{"formula": "Si dangling bond (backed by two O and one Si) with added Br near the interface of SiO2 on Si0.75Ge0.25(110) strained to Si", "case": "1.4 Å into the amorphous SiO2 from interface 1", "xc": "r2SCAN", "remark": "one site in one model; shallow levels aren't counted; a lower structure may be missing", "charge state stable throughout the band gap of Si0.75Ge0.25 [e]": 0.00}